DFT results

Compound  Symmetry  Functional  Remark  Excess enthalpy over a mechanical mixture of P-4m2 Cs2MgCdP2 and P-4m2 Cs2MgCdAs2 [meV atom⁻¹]
AsCd2Cs4Mg2P3  #42  SCAN  doubtful: it includes the strain energy of another functional's geometry  1.612